Calculated properties

1. interstitially dissolved sulfur just under the stepped (211) face of rhodium, most stable subsurface site at depths of 2.15 to 4.3 Å, 1.4 S per nm²: BEEF-vdW on rescaled rev-vdW-DF2 geometries (remark: the same calculation in rev-vdW-DF2 missed its lab check on pure metals; metastable, as a structure with a displaced host atom lies lower) absorption energy (S taken from gaseous H2S minus H2, negative if exothermic) 1.87 eV, energy relative to S on the surface 4.17 eV
2. subsurface interstitial B under the N-terminated ε-TaN(10-11) surface, B: 1.2 at./nm², strongest-binding site ≤ 2.15 Å deep: r2SCAN+rVV10 on rescaled rev-vdW-DF2 geometries (remark: the same calculation in rev-vdW-DF2 missed its lab check on pure metals; metastable, as a structure with a displaced host atom lies over 1 eV lower) absorption energy (B taken from gaseous BH3 minus 3/2 H2, negative if exothermic) 1.56 eV, energy relative to B on the surface 1.92 eV
3. B at a subsurface interstitial site of Si-terminated ZrSi2(021), axes c < a < b, 1.6 B atoms/nm², most stable site within 2.58 Å below the surface: r2SCAN+rVV10 on rescaled rev-vdW-DF2 geometries (remark: the same calculation in rev-vdW-DF2 missed its lab check on pure metals; metastable, as a structure with a displaced host atom lies lower) absorption energy (B taken from gaseous BH3 minus 3/2 H2, negative if exothermic) 0.21 eV, energy relative to B on the surface 0.96 eV
4. subsurface interstitial Cl under the Co/Si-terminated CoSi(100) surface, 1.3 Cl atoms/nm², most stable site 2.15 to 4.3 Å deep: RPBE on rescaled rev-vdW-DF2 geometries (remark: the same calculation in rev-vdW-DF2 missed its lab check on pure metals; the clean slab may be magnetic; metastable, as a structure with a displaced host atom lies over 1 eV lower) absorption energy (Cl taken from gaseous HCl minus ½ H2, negative if exothermic) 8.84 eV
5. Al/Ru-terminated RuAl(110) with B in a subsurface interstitial position, B: 1.3 at./nm², strongest-binding site ≤ 2.15 Å deep: RPBE on rescaled rev-vdW-DF2 geometries (remark: the same calculation in rev-vdW-DF2 missed its lab check on pure metals) absorption energy (B taken from gaseous BH3 minus 3/2 H2, negative if exothermic) -0.53 eV, energy relative to B on the surface 0.54 eV